Relaxed structures from a DFT study of an O vacancy near the interface of orthorhombic HfO2(100) on amorphous Al2O3

They can include metastable forms and reference structures, such as a clean host or a free molecule. Learned potentials proposed many of the starting structures, and made any amorphous part.

A periodic cell (Al108Hf100O361, charge +2), relaxed in HSE06:
569
Lattice="11.312 11.2991 0 -11.2096 11.2991 0 0 0 24.4026" pbc="T T T"
O -4.119 15.25 0.031
O -7.653 8.15 0.105
O 3.612 8.152 0.11
O -3.794 8.689 0.12
O 7.458 8.698 0.126
O -6.768 10.737 0.087
O 4.495 10.733 0.096
O -5.025 12.888 0.088
O 6.244 12.882 0.103
O 7.142 15.25 0.05
O 1.389 3.403 0.166
O -2.672 6.102 0.16
O 1.423 14.704 0.16
O -6.529 15.776 0.24
O 4.731 15.772 0.24
O -2.625 17.407 0.161
O -1.216 10.056 0.368
O 10.042 10.054 0.366
O -0.17 6.466 0.529
O -9.443 10.957 0.524
O 1.824 10.961 0.528
O -2.241 13.488 0.502
O 9.009 13.485 0.494
O -0.122 17.766 0.529
Hf 6.408 11.049 0.937
Hf -4.854 11.053 0.923
Hf 4.185 17.665 1.048
Hf -2.428 4.243 1.134
Hf 4.134 6.368 1.051
Hf -9.303 12.955 1.118
Hf 1.954 12.964 1.117
Hf -2.379 15.542 1.129
Hf -0.201 8.337 1.209
Hf -0.149 19.636 1.209
Hf 1.068 5.068 1.409
Hf 1.116 16.368 1.41
Hf -3.738 7.196 1.494
Hf -8.012 9.694 1.45
Hf 3.247 9.695 1.461
Hf -1.363 11.923 1.54
Hf 9.896 11.923 1.542
Hf -5.685 14.324 1.455
Hf 5.576 14.323 1.459
Hf -3.684 18.503 1.5
O -7.441 13.103 1.825
O 3.817 13.099 1.825
O -3.111 10.907 1.968
O 8.152 10.906 1.977
O -0.659 4.034 2.082
O 1.542 8.554 2.069
O -0.612 15.338 2.082
O 1.595 19.853 2.067
O -5.353 6.159 2.228
O 5.904 6.179 2.237
O -1.83 7.905 2.404
O -1.779 19.207 2.406
O 0.436 1.149 2.482
O 2.804 5.629 2.511
O -6.168 10.177 2.451
O 5.093 10.173 2.462
O 0.488 12.447 2.483
O -3.911 14.707 2.545
O 2.854 16.927 2.515
O 7.352 14.7 2.555
O -7.397 7.964 2.711
O 3.86 7.966 2.728
O -5.156 12.506 2.682
O 6.102 12.5 2.689
O 1.634 3.386 2.768
O -2.917 5.647 2.777
O -0.7 10.228 2.831
O 1.685 14.683 2.763
O -2.869 16.951 2.783
O -0.646 21.527 2.827
O 0.404 6.355 3.124
O -4.162 8.51 3.113
O 7.102 8.512 3.13
O -8.595 10.882 3.13
O 2.666 10.874 3.142
O 0.456 17.657 3.127
O -1.826 13.054 3.222
O 9.433 13.052 3.223
O -6.321 15.233 3.223
O 4.938 15.223 3.228
Hf -2.473 9.621 3.673
Hf 8.796 9.623 3.684
Hf -6.864 11.928 3.696
Hf 4.395 11.926 3.703
Hf -0.145 2.882 3.757
Hf -4.676 5.101 3.838
Hf 2.117 7.393 3.768
Hf -0.093 14.179 3.756
Hf -4.626 16.405 3.839
Hf 2.178 18.69 3.761
Hf 3.071 4.064 4.097
Hf -1.407 6.335 4.06
Hf -5.938 8.609 4.072
Hf 5.324 8.605 4.083
Hf -10.438 10.849 4.082
Hf 0.819 10.846 4.089
Hf -3.67 13.126 4.059
Hf 7.588 13.123 4.065
Hf 3.123 15.36 4.099
Hf -1.353 17.636 4.064
O -3.554 11.059 4.626
O 7.706 11.054 4.638
O -8.023 13.302 4.633
O 3.232 13.299 4.632
O 1.015 20.113 4.646
O -1.278 4.309 4.677
O -5.814 6.571 4.701
O 5.459 6.574 4.728
O 0.956 8.812 4.652
O -1.237 15.608 4.668
O 0.166 1.283 5.115
O 2.42 5.805 5.108
O -2.067 8.079 5.072
O -6.57 10.355 5.1
O 4.693 10.351 5.114
O 0.221 12.582 5.117
O 2.474 17.106 5.117
O -2.013 19.375 5.077
O -4.283 14.826 5.169
O 6.97 14.824 5.179
O -7.704 8.083 5.349
O -5.422 12.592 5.349
O 1.314 3.528 5.383
O -3.19 5.803 5.358
O 3.552 8.081 5.367
O -0.926 10.332 5.399
O 10.337 10.329 5.394
O 5.838 12.586 5.351
O 1.365 14.83 5.381
O -3.148 17.109 5.377
O -0.183 6.549 5.814
O -4.666 8.817 5.809
O 6.596 8.817 5.839
O -9.17 11.045 5.835
O 2.092 11.039 5.844
O -2.404 13.319 5.828
O 8.856 13.317 5.83
O -6.874 15.581 5.846
O 4.373 15.567 5.849
O -0.128 17.841 5.82
Hf -2.555 4.062 6.388
Hf 4.208 6.328 6.384
Hf -0.304 8.596 6.363
Hf -4.763 10.851 6.357
Hf 6.489 10.853 6.368
Hf -9.255 13.073 6.372
Hf 2.006 13.074 6.377
Hf -2.482 15.36 6.383
Hf 4.274 17.627 6.378
Hf -0.223 19.891 6.358
Hf 0.944 5.109 6.697
Hf -3.526 7.381 6.697
Hf -7.995 9.645 6.714
Hf 3.267 9.651 6.723
Hf -1.261 11.905 6.702
Hf 10.009 11.91 6.69
Hf 5.528 14.147 6.733
Hf -5.723 14.156 6.723
Hf 1.03 16.413 6.703
Hf -3.469 18.686 6.71
O -0.738 3.942 7.31
O -5.2 6.21 7.253
O 6.038 6.276 7.331
O 1.535 8.541 7.283
O -2.97 10.769 7.305
O 8.298 10.765 7.304
O -7.442 13.034 7.321
O 3.828 12.968 7.305
O -0.662 15.259 7.303
O 1.6 19.826 7.28
O 0.472 1.11 7.721
O 2.71 5.636 7.676
O -1.759 7.915 7.745
O 0.527 12.401 7.72
O -3.964 14.712 7.745
O 2.8 16.934 7.699
O -1.7 19.228 7.745
O 5.055 10.141 7.796
O -6.204 10.165 7.775
O 7.303 14.675 7.761
O 1.598 3.354 8.02
O -2.837 5.627 7.97
O -7.346 7.91 7.963
O 3.918 7.875 7.982
O -0.639 10.148 7.991
O -5.073 12.442 8.003
O 6.186 12.411 8.015
O 1.677 14.659 8.024
O -2.772 16.937 7.961
O -0.551 21.45 7.971
O 0.376 6.239 8.444
O 0.469 17.551 8.443
O -4.093 8.462 8.453
O 7.186 8.467 8.535
O 2.711 10.722 8.51
O -8.544 10.754 8.484
O -1.82 13.045 8.474
O 9.429 13.007 8.497
O 4.953 15.236 8.488
O -6.304 15.293 8.491
Hf 2.089 7.359 8.929
Hf -0.2 2.827 9.02
Hf -4.657 5.112 8.987
Hf -2.428 9.66 9.043
Hf 8.882 9.687 9.003
Hf 4.433 11.847 9.021
Hf -6.81 11.852 9.014
Hf -0.121 14.129 9.015
Hf -4.574 16.426 8.988
Hf 2.204 18.642 8.967
Hf 3.088 3.918 9.303
Hf -1.421 6.35 9.337
Hf 0.833 10.746 9.274
Hf -10.404 10.773 9.268
Hf -1.325 17.646 9.306
Hf -5.878 8.525 9.385
Hf 5.371 8.495 9.393
Hf -3.619 13.121 9.392
Hf 7.62 13.098 9.413
Hf 3.15 15.278 9.352
O -5.905 6.483 9.817
O 0.904 8.741 9.896
O -8.008 13.223 9.935
O 3.251 13.232 9.926
O 1.017 20.056 9.889
O -1.198 4.324 10.029
O 7.673 11.023 9.991
O -3.562 11.104 9.959
O -1.155 15.631 9.982
O 5.446 6.48 10.051
O 2.423 5.674 10.179
O 2.492 17.007 10.223
O 0.206 1.185 10.292
O 0.264 12.465 10.28
O 7.024 14.84 10.345
O -4.19 14.879 10.312
O -1.994 8.077 10.4
O -1.89 19.419 10.382
O -3.234 5.833 10.52
O 3.428 8.018 10.534
O 4.773 10.234 10.522
O -6.521 10.296 10.483
O -3.133 17.185 10.499
O -7.735 8.024 10.629
O -0.987 10.371 10.597
O 10.302 10.388 10.581
O 1.318 3.437 10.694
O -5.478 12.634 10.683
O 5.775 12.585 10.687
O 1.362 14.744 10.7
O -4.517 8.844 11.002
O -2.34 13.318 11.141
O -0.205 6.568 11.187
O 6.607 8.653 11.209
O 2.138 10.844 11.179
O -9.16 10.863 11.176
O 8.885 13.285 11.159
O -6.887 15.496 11.221
O 4.39 15.513 11.213
O -0.152 17.887 11.18
Hf 3.908 6.182 11.472
Hf -9.328 12.835 11.504
Hf 1.934 12.829 11.49
Hf -2.694 4.124 11.633
Hf -0.245 8.692 11.618
Hf -2.609 15.422 11.598
Hf 4.139 17.549 11.602
Hf -0.115 20.027 11.607
Hf -4.761 10.802 11.674
Hf 6.516 10.779 11.705
Hf 0.718 4.967 11.868
Hf -3.421 7.37 11.944
Hf 0.849 16.32 11.875
Hf -3.142 18.733 11.878
Hf -7.859 9.497 12.095
Hf 3.411 9.462 12.063
Hf -1.23 11.9 12.136
Hf 10.045 11.898 12.134
Hf -5.905 13.987 12.21
Hf 5.371 14.015 12.177
O -5.376 6.774 12.333
O -0.9 4.055 12.674
O 2.255 5.956 12.684
O -2.857 10.64 12.677
O 8.413 10.57 12.656
O 3.461 13.238 12.727
O -0.833 15.423 12.658
O 2.405 17.194 12.702
O 1.555 8.455 12.781
O -7.823 13.25 12.766
O 1.572 19.794 12.762
O 0.407 1.621 12.906
O 0.447 12.927 12.889
O -4.126 14.662 12.914
O 4.218 7.543 12.978
O 7.138 14.658 12.951
O -3.057 17.014 12.98
O -2.968 5.668 13.082
O -1.621 8.052 13.097
O -0.16 10.284 13.052
O -1.512 19.35 13.101
O -0.124 21.602 13.073
O -6.059 9.77 13.153
O -5.136 12.211 13.176
O 6.169 12.199 13.16
O 5.223 9.8 13.316
O -7.45 7.675 13.395
O 7.378 8.161 13.748
O -3.902 8.217 13.807
O -1.86 1.886 13.896
O 1.336 3.878 13.864
Al -5.652 7.742 13.879
Al 5.644 7.969 13.947
O -8.393 10.406 13.873
O 2.871 10.36 13.851
O -1.815 13.242 13.881
Al -0.286 14.255 13.92
O 1.411 15.148 13.869
Al -0.342 2.916 13.952
Al 2.166 18.423 14.024
Al 1.89 7.072 14.053
Al -2.639 9.48 14.051
Al 8.663 9.463 14.059
Al 2.928 14.164 14.148
O -6.83 15.101 14.102
O 4.453 15.054 14.108
Al 2.861 2.901 14.171
Al 1.195 9.881 14.165
Al 1.254 21.19 14.177
Al -3.315 14.023 14.322
Al 7.957 13.976 14.337
O 0.38 17.633 14.432
O 0.238 6.326 14.496
O 5.877 6.134 14.553
Al -3.616 5.672 14.727
Al -1.196 7.327 14.723
Al -3.57 17.069 14.672
Al -1.014 18.647 14.738
O -5.358 6.035 14.783
Al -4.85 11.638 14.808
Al 6.399 11.607 14.796
Al -7.064 9.913 14.991
Al 4.158 9.994 15.035
Al 4.435 5.224 15.099
O -3.529 10.516 15.234
O 7.704 10.455 15.221
Al 4.503 16.421 15.182
O 2.723 5.854 15.251
O 1.597 8.397 15.259
O -3.156 15.464 15.346
O 2.799 17.086 15.32
O 1.612 19.695 15.26
O -3.178 4.083 15.401
Al 0.936 4.897 15.404
O -1.282 9.025 15.364
Al 1.023 16.229 15.376
O -1.211 20.337 15.362
O -6.021 8.485 15.465
O 5.13 8.486 15.527
O -4.25 13.124 15.452
O 7.028 13.07 15.461
O 2.366 13.37 15.507
O -0.498 3.796 15.595
O 0.758 10.939 15.595
O -10.496 10.965 15.599
O -8.963 13.482 15.557
O -0.449 15.147 15.557
O -2.422 6.569 15.722
O -2.323 17.903 15.661
O -6.231 11.3 15.777
O 5.031 11.33 15.813
O -8.049 9.913 16.5
O 3.169 9.984 16.527
Al -9.607 12.242 16.503
Al 1.693 12.194 16.5
Al -0.314 9.943 16.555
Al -1.892 15.283 16.612
Al -0.245 21.26 16.561
Al -1.931 3.923 16.677
O 4.42 4.936 16.856
Al 2.194 8.636 16.932
Al -3.112 10.265 16.932
Al 8.142 10.255 16.929
O 4.456 16.153 16.934
Al 2.242 19.916 16.924
Al -5.187 8.11 16.981
Al 6.031 8.117 17.029
O 1.178 5.227 17.191
Al -3.936 13.288 17.151
Al 7.327 13.27 17.158
O -2.191 13.632 17.248
O 1.203 16.518 17.193
O -2.244 2.284 17.315
O -3.453 8.593 17.302
O 7.777 8.587 17.296
O -4.609 17.724 17.33
O -4.66 6.428 17.423
O 9.735 10.842 17.405
O -1.514 10.868 17.41
Al 2.918 5.672 17.471
Al -6.955 10.979 17.466
Al 4.309 11.014 17.505
Al 2.952 16.945 17.463
Al -2.702 18.164 17.623
Al -2.757 6.852 17.652
O 3.103 7.392 17.732
O -3.969 11.604 17.721
O 7.264 11.578 17.717
O 0.493 12.671 17.729
O 3.127 18.664 17.74
O 0.41 1.354 17.76
O 0.699 9.157 17.776
O -8.446 11.976 17.821
O 0.757 20.46 17.78
O -5.948 9.398 17.893
O 5.293 9.427 17.912
O 2.832 12.01 17.859
O -4.837 14.51 17.852
O 6.448 14.501 17.87
Al -5.321 16.145 17.86
Al 5.942 16.134 17.901
O -2.276 16.376 17.939
O -2.294 5.058 17.973
O -0.984 7.149 18.223
Al -1.173 12.5 18.194
O -0.939 18.452 18.203
Al 10.061 12.438 18.295
Al 0.205 5.856 18.558
Al 0.248 17.151 18.556
O -6.196 11.586 18.994
O 5.067 11.589 19.04
Al -9.592 12.411 19.15
Al 1.66 12.415 19.161
O 3.112 5.357 19.269
Al 0.031 8.331 19.277
O 3.133 16.647 19.281
Al 0.075 19.63 19.269
O 1.218 7.005 19.433
Al -4.358 11.418 19.438
Al 6.913 11.433 19.441
O 1.242 18.297 19.453
Al -6.292 9.219 19.582
Al 4.978 9.254 19.61
O -5.392 16.247 19.625
O 1.664 2.872 19.708
O -3.318 6.792 19.704
Al 3.048 7.259 19.743
O -1.076 13.429 19.746
O 1.696 14.167 19.719
O -0.429 16.048 19.745
O 5.859 16.228 19.662
O -3.278 18.095 19.684
Al 3.085 18.538 19.735
O -1.101 2.168 19.788
O -0.445 4.769 19.772
O -6.301 7.477 19.844
O 4.979 7.5 19.821
O -8.07 9.191 19.811
O 3.201 9.206 19.828
Al -2.257 5.147 19.947
O 8.848 11.528 19.891
Al -2.229 16.444 19.928
O -10.745 11.163 19.956
O 0.51 11.155 19.952
O -2.485 11.493 19.98
O -1.484 8.885 20.121
O -1.444 20.186 20.11
Al 3.037 3.896 20.217
Al 3.078 15.188 20.226
O -3.194 3.726 20.31
Al -4.996 6.449 20.324
Al 6.263 6.456 20.321
O -4.865 9.987 20.333
O 6.43 10.002 20.346
O -4.453 12.938 20.338
O -6.789 14.142 20.296
O 4.469 14.137 20.322
O -3.148 15.007 20.285
Al 0.094 3.24 20.41
Al -6.798 12.391 20.427
O 6.848 12.934 20.359
Al 0.109 14.52 20.391
Al -4.984 14.688 20.439
O -8.481 11.875 20.493
O 2.76 11.881 20.517
Al 4.438 12.394 20.457
Al 6.286 14.679 20.47
Al -1.068 10.571 20.639
Al 10.216 10.559 20.642
Al -2.666 13.286 20.613
Al 8.623 13.319 20.622
Al -9.223 10.226 20.725
Al 2.027 10.229 20.737
O 0.846 20.233 20.95
O 0.813 8.917 20.952
Al -2.403 7.685 21.129
Al -2.355 18.985 21.123
O -1.95 17.287 21.547
O -1.986 5.992 21.561
O 3.022 7.169 21.775
O 3.053 18.468 21.781
O 2.512 4.301 21.911
O -6.233 11.614 21.944
O 2.549 15.592 21.919
O -3.557 8.699 22.031
O 7.703 8.693 22.036
O 5.018 11.613 21.959
O 0.228 2.778 22.112
O -4.884 6.245 22.062
Al -4.964 10.269 22.082
Al 6.294 10.283 22.096
O 0.249 14.066 22.096
O -4.845 17.552 22.055
O -5.038 14.827 22.254
O 6.241 14.808 22.279
O 0.463 6.345 22.431
Al 0.265 8.099 22.391
O -8.504 10.084 22.401
O 2.75 10.084 22.412
O -1.01 10.551 22.389
O 10.235 10.557 22.389
O -2.525 13.374 22.385
O 8.758 13.369 22.391
O 0.505 17.634 22.429
Al 0.321 19.39 22.386
O -5.998 8.876 22.529
O 5.261 8.881 22.521
Al 2.123 5.902 22.628
Al 2.167 17.193 22.633
Al -7.696 8.537 22.783
Al 3.564 8.54 22.789
Al 1.799 2.993 22.903
O -1.44 7.98 22.893
Al 1.822 14.283 22.895
O -1.388 19.276 22.881
Al -4.712 7.766 23.096
Al 6.545 7.77 23.097
Al -7.578 11.451 23.096
Al 3.671 11.45 23.116
Al -1.244 6.001 23.285
Al -3.986 13.794 23.343
Al -1.201 17.299 23.276
Al -1.105 2.48 23.403
Al -2.453 9.566 23.385
Al 8.807 9.566 23.384
O -3.863 10.851 23.372
O 7.403 10.856 23.374
O -8.476 12.915 23.4
O 2.772 12.917 23.401
Al -1.074 13.776 23.402
Al 7.307 13.784 23.374
Al -5.19 16.276 23.387
Al 6.077 16.269 23.393
O -1.255 4.228 23.775
O 0.816 8.918 23.815
Al 0.261 10.659 23.786
O -1.216 15.528 23.766
O 0.863 20.216 23.809
Al 0.309 21.957 23.785
O -0.142 1.11 24.212
O -0.092 12.41 24.207
O -5.366 6.667 24.319
O 5.895 6.667 24.317
O 2.425 5.826 24.351
O 2.472 17.123 24.355
